First-principles data

HfZr3N4 [I4/mmm], neutral Zr-on-Hf antisite, 32-atom cell, from the pure elements by PET-OMat-S (machine-learned potential) → formation energy E_f -0.04 eV